Formula  System  Method  Remark  Log10 of the uptake rate on NiAl(110) over that on SiO2 (150 °C)
bare NiAl(110) surface versus an amorphous SiO2 surface with 4.1 OH per nm²  initial uptake of Mo(CO)6 with no inhibitor, precursor pressure of 10 Pa  transition-state theory on rev-vdW-DF2//r2SCAN+rVV10 (no better than guessing on published processes)  this method missed its lab check on sticking probabilities; first steps on ideal surfaces, not a film's selectivity; one patch of a glass that a learned potential made; the slab has a lower form; this approach missed its lab check on selectivity  10.1